Simulation summary

compound & symmetry & system & theory & remark & result & experiment \\
\hline
B4N3As & #156 & - & MS2 & - & density of states within about 0.2 eV of the Fermi level 0.194 states/eV per atom & - \\
Na2TlAlCl6 (sodium thallium aluminum chloride) & #123 & - & DFT (PBEsol) & - & theoretical band gap 0.00 eV & - \\
FeCrSiGe & #4 & (100) biaxial strain, ε∥ = +1%, ε⊥ = 0 & MACE-MPA-0 (machine-learned potential) & - & energy relative to the unstrained cell 2.292 meV/atom; mean in-plane stress, positive in tension 2.886 GPa & - \\
FeRhO4 (iron rhodium oxide) & - & 2D sheet & DFT-LDA & - & magnetic moment 0.33 μB per atom & - \\
Co3Pt2Pd3 intermetallic & #99 & - & EAM (force field) & - & elastic constant C44 92.78 GPa; Poisson's ratio (Hill average) 0.371; longitudinal speed of sound in a polycrystal 4.767 km/s; transverse speed of sound in a polycrystal 2.155 km/s; elastic Debye temperature 305.1 K & - \\
TiGe (titanium germanide) & #225 & - & r2SCAN meta-GGA & - & volume 17.3 Å³ per atom & - \\
Zr4GaAlC2 (zirconium gallium aluminum carbide) & #187 & - & DFT (PBEsol) & - & density of states within about 0.2 eV of the Fermi level 0.343 states/eV per atom & - \\
PtNi3Si4 (platinum nickel silicide) & #6 & [010] axis strained by +3%, remaining dimensions unchanged & DFT (PBE) & - & theoretical band gap 0.00 eV & - \\
ordered W0.25Mo0.75S2 & #44 & (010) in-plane biaxial strain of +0.5% & PBE+D3(BJ) & doubtful & electron effective mass 0.60 electron masses & - \\
Mo3S5Te & - & sheet, +1% biaxial strain in its plane & HSE06@PBE & doubtful & ionization energy 5.39 eV & - \\
NaSrMn2F7 (sodium strontium manganese fluoride) & #74 & - & PBE+U & - & volume 14.9 Å³ per atom & - \\
Mg3Zn5SSe7 & #6 & - & TPSS & - & hole mass (harmonic mean over directions) 0.374 m_e & - \\
GeZrCSn & Pmm2 & - & DFT (PBEsol) & - & formation energy 0.31 eV per atom & - \\
ZrTiCl8 & P2 & - & PET-OMAD-S+D3(BJ) (machine-learned potential) & - & lowest optical phonon at the zone centre (negative if imaginary) 46.85 cm⁻¹ & - \\
Li6TeO6 & R-3 & +2.4% biaxial strain in the (0001) plane & PET-OMAD-S (machine-learned potential) & - & energy relative to the unstrained cell 4.499 meV/atom; mean in-plane stress, positive in tension 2.877 GPa & - \\
GeSb2S4 & - & 2D sheet, fixed GeSb2Se4 cell & DFT-LDA & doubtful & work function 6.29 eV & - \\
CoPdF4 (cobalt palladium fluoride) & #65 & (001) in-plane biaxial strain of +1.5% & DFT (PBE) & - & lattice constant a 7.087 Å; lattice constant b 7.136 Å; density 5.003 g/cm³; mean distance to the nearest neighbour 2.045 Å; longest distance from F to its first shell of neighbours 2.258 Å; strain normal to the (001) plane -1.647 % & - \\
CdZn4S5 & R3m & +2% uniaxial strain along [0001], other dimensions held & DFT (PBEsol) & - & mean distance to the nearest neighbour 2.358 Å; shortest distance from Zn to its first shell of neighbours 2.336 Å; longest distance from Zn to its first shell of neighbours 2.355 Å & - \\
rock-salt HfC & Fm-3m & - & DFT (PBEsol) & - & bulk modulus 255 GPa & bulk modulus 241 GPa (298 K) \\
Cs6OBr4 & #167 & - & DFT-LDA & - & formation energy -2.03 eV per atom & - \\
Pb2ZrHfO6 (lead zirconium hafnium oxide) & #25 & - & SevenNet-l3i5 (machine-learned potential) & - & volume 14.9 Å³ per atom & - \\
La2YAlO6 (lanthanum yttrium aluminum oxide) & #148 & fixed La2ScAlO6 cell & HSE06 hybrid DFT & - & theoretical smallest direct gap 6.461 eV & - \\
PtZnAl4 & I422 & +1.6% uniaxial strain along [001] & PET-OMAD-S (machine-learned potential) & - & volume 15.9 Å³ per atom & - \\
BiSbTe3 & - & sheet, +2% biaxial strain in its plane & GLLB-SC & - & theoretical band gap 1.21 eV & - \\